Q: What does r2SCAN+rVV10 give for polar orthorhombic (Pca21) Hf0.5Zr0.5O2 with Er on 6.25% of the cation sites and compensating vacancies on 1.56% of the O sites (clamped to the polar phase's (111) plane at -2% biaxial strain, in its own lowest orientation, one quasi-random Hf15Zr15Er2O63 cell)?
A: The mean Bader net atomic charge on erbium is 2.19 e, the mean Bader net atomic charge on hafnium is 2.72 e, the mean Bader net atomic charge on zirconium is 2.68 e and the mean Bader net atomic charge on oxygen is -1.36 e.